{"compound": "Si dangling bond bonded to two C atoms and one N atom near the interface between nitrided SiO₂ and 4H-SiC(11-20)", "system": "0.7 Å on the 4H-SiC side of interface 1", "method": "HSE06", "remark": "one site in one model; this method failed its lab check", "thermodynamic transition level ε(+1/0) relative to the 4H-SiC valence band maximum [eV]": 1.39, "thermodynamic transition level ε(0/-1) relative to the 4H-SiC valence band maximum [eV]": 2.76}